{"formula": "formation of cyclo[C(CH)CCCCHCH]* and H* from cyclo[C(CH2)CCCCHCH]* on the Ru(10-15) facet", "xc": "r2SCAN+rVV10//rev-vdW-DF2", "remark": "the same calculation in rev-vdW-DF2 missed its lab check", "activation energy (E_a) relative to the adsorbed reactant state [eV]": 0.64}
{"formula": "Nb(CH3)2Cl2* → Nb(CH3)Cl2* + CH3* on Si-terminated NbSi2(10-12)", "xc": "optB88-vdW//rev-vdW-DF2", "remark": "the same calculation in rev-vdW-DF2 missed its lab check; the surface itself rearranges; only an estimate, as no saddle converged", "activation energy (E_a) relative to the adsorbed reactant state [eV]": 0.01}
{"formula": "the reaction Al(Me-amd)Cl2* → AlCl2* + Me-amd* on Al/Co-terminated CoAl(110)", "case": "Me-amd: N,N'-dimethylacetamidinate", "xc": "optB88-vdW//rev-vdW-DF2", "remark": "the same calculation in rev-vdW-DF2 missed its lab check; the top lies below the separated reactants or products", "activation energy (E_a) relative to the adsorbed reactant state [eV]": 0.11, "transition-state energy referenced to the vapor-phase reactant [eV]": -1.90}
{"formula": "CH3C(CH2)(CH3)N* fragmentation step giving CH3C(CH3)N* + CH2* on an Mo(111) slab", "xc": "optB88-vdW//rev-vdW-DF2", "remark": "the same calculation in rev-vdW-DF2 missed its lab check", "activation energy (E_a) relative to the adsorbed reactant state [eV]": 0.70}